DFT results

At the revPBE level, the (001) surface of SrSi2 (P4132) (4.9 Å film) (remark: doubtful: it includes the strain energy of another functional's geometry) shows a surface energy of 0.71 J/m2.

At the PBE level, a (11-20) slab of LaAgCu (P-6m2) (9.2 Å thick film) shows a surface energy of 0.97 J/m2.

At the MACE-MPA-0 (machine-learned potential) level, a (010) slab of WSiC2 (Pmn2_1) (19.9 Å thick film) shows a surface energy of 3.09 J/m2.

At the PBEsol level, a (001) slab of K2NiF4-type Sr2TiO4 (6.3 Å thick film) shows a surface energy of 0.73 J/m2.

At the r2SCAN level, the (001) surface of Ti (Fm-3m) (16.2 Å film) (remark: doubtful: it includes the strain energy of another functional's geometry) shows a surface energy of 1.75 J/m2. In experiments on Ti (phase not stated), the mean surface energy is 1.7 J/m² (high temperature, printed temperature unit doubtful).

At the PBE level, a (110) slab of CoPt2Ni (Pmmm) (6.4 Å thick film) (remark: doubtful: it includes the strain energy of another functional's geometry) shows a surface energy of 1.64 J/m2.

At the PBE level, a (001) slab of MgCuAl2 (Cmcm) (7.1 Å thick film) shows a surface energy of 1.30 J/m2.

At the r2SCAN level, a (10-10) slab of V2N3 (P-3m1) (7.2 Å thick film) (remark: doubtful: it includes the strain energy of another functional's geometry) shows a surface energy of 2.23 J/m2.

According to PBE, the (11-20) surface of CdHgSTe (P3m1) (8.9 Å film) has a surface energy of 0.08 J/m2.

According to PET-MAD-S 1.6 (machine-learned potential), a (11-20) slab of PbCdSSe (R3m) (6.3 Å thick film) has a surface energy of 0.37 J/m2.

At the PBEsol level, a (100) slab of BaSrTiO4 (I4mm) (7.9 Å thick film) shows a surface energy of 0.92 J/m2.

According to WC, a (001) slab of NaCl-type CaTe (18.9 Å thick film) (remark: doubtful: it includes the strain energy of another functional's geometry) has a surface energy of 0.38 J/m2.

At the PET-OMat-S (machine-learned potential) level, a (11-20) slab of ZrBeSi (P6_3/mmc) (5.6 Å thick film) shows a surface energy of 2.16 J/m2.

According to revPBE+D3(BJ), a (100) slab of MgAg3 (I4/mmm) (4.1 Å thick film) (remark: doubtful: it includes the strain energy of another functional's geometry) has a surface energy of 1.73 J/m2.

According to PBEsol, a (010) slab of Ba2Bi3 (Immm) (7.8 Å thick film) has a surface energy of 0.55 J/m2.

At the SevenNet-0 (machine-learned potential) level, the (11-20) surface of Zr4AlPb (P-6m2) (7.5 Å film) shows a surface energy of 1.11 J/m2.

At the PET-OMat-S (machine-learned potential) level, a (0001) slab of hexagonal GdCl3 (4.0 Å thick film) shows a surface energy of 0.00 J/m2.

According to PBEsol, a (11-20) slab of wurtzite CdS (10.3 Å thick film) has a surface energy of 0.40 J/m2.

At the LDA level, the (111) surface of antifluorite Mg2Ge (Fm-3m) (14.8 Å film) (remark: doubtful: it includes the strain energy of another functional's geometry) shows a surface energy of 0.67 J/m2.

According to r2SCAN, the (101) surface of Ca3Cu2O4Cl2 (I4/mmm) (3.8 Å film) (remark: doubtful: it includes the strain energy of another functional's geometry) has a surface energy of 0.92 J/m2.

At the MACE-MPA-0+D3(BJ) (machine-learned potential) level, a (010) slab of HfZrO4 (Pmmn) (3.6 Å thick film) shows a surface energy of 1.17 J/m2.

According to PBE, a (010) slab of WMoGe2Si2 (Cmmm) (16.2 Å thick film) has a surface energy of 1.67 J/m2.

At the SevenNet-0 (machine-learned potential) level, a (11-20) slab of LaCu2 (P6/mmm) (8.6 Å thick film) shows a surface energy of 0.98 J/m2.

According to RPBE, a (100) slab of HgZn2Se3 (Imm2) (8.2 Å thick film) (remark: doubtful: it includes the strain energy of another functional's geometry) has a surface energy of 0.09 J/m2.